1. Sc$_{4}$Pt$_{3}$Ag in R-3m: HISS density of states within about 0.4 eV of the Fermi level 0.433 states/eV per atom
2. Sr2UNiO6 in Fm-3m: DFT-r2SCAN shear modulus (Hill average) 54.72 GPa, Young's modulus (Hill average) 144.6 GPa, elastic constant C11 220.7 GPa, elastic constant C12 92.08 GPa, elastic constant C44 49.12 GPa, highest zone-centre vibration of the computed cell 768.1 cm⁻¹
3. ordered Hg$_{0.25}$Zn$_{0.75}$Se in Cm: DFT-PBEsol bulk modulus 61 GPa
4. Ga8P2As3Sb3 in Pm, neutral Ga-on-P antisite (site 1 of 2), 32-atom cell, from the pure elements: SOGGA11 (remark: doubtful: it includes the strain energy of another functional's geometry) defect formation energy 1.2 eV
5. Y$_{2}$Cr$_{2}$CSi$_{2}$ in C2/m, (100) face, 8.5 Å film: DFT-HSE06 (remark: doubtful) work function 3.7 eV
6. Ru$_{2}$Ni$_{3}$Cu$_{2}$ in R-3m, (11-20) face, 6.5 Å film: DFT-r2SCAN density of states within about 0.2 eV of the Fermi level 0.963 states/eV per atom, spin polarisation near the Fermi level -42.75 %, largest spin moment on one atom 0.912 μB
7. Co2B in I4/mcm, V substituting for Co, 25% V: DFT-r2SCAN density of states within about 0.4 eV of the Fermi level 0.540 states/eV per atom, spin polarisation near the Fermi level 19.57 %, net spin moment of the cell 3.872 μB, largest spin moment on one atom 1.425 μB
8. HgZn$_{2}$S$_{2}$Se in R3m: MACE-MPA-0 (machine-learned potential) shear modulus (Hill average) 20.03 GPa, Young's modulus (Hill average) 53.46 GPa, elastic constant C11 76.59 GPa, elastic constant C12 38.61 GPa, elastic constant C13 37.21 GPa, elastic constant C33 110.6 GPa
9. InSb5Te9 in Cm, sheet, 1 layer: HISS (remark: doubtful) ionization energy 5.4 eV
10. Ta2NbC3 in P-3m1: DFT-r2SCAN density of states within about 0.4 eV of the Fermi level 0.300 states/eV per atom
11. SrLaAuGe in F-43m, (110) face, 7.9 Å film: PET-OMat-S (machine-learned potential) surface energy 0.6 J/m2
12. Co$_{3}$Al$_{2}$Si in P4/mmm, (110) face, 7.9 Å film: DFT-HSE06 calculated band gap 0.0 eV